Simulation summary

| formula | system | functional | remark | Hf 4f7/2 relative binding energy (substrate line set to zero) [eV] |
|---|---|---|---|---|
| amorphous HfO2 surface at a coverage of 6.7 OH per nm² | surface Hf atom (bonded to 6 O, and to O of the adsorbate; 3.1 Å below the adsorbate-free surface's top heavy atom) beside intact adsorbed MoO2Cl2, surface coverage 0.84 nm⁻² | HSE06 ΔSCF on r2SCAN+rVV10 geometries | its lab check passed, but had no case like this; one small patch, and a learned potential made the glass; less sure for a transition metal in a compound | 0.61 |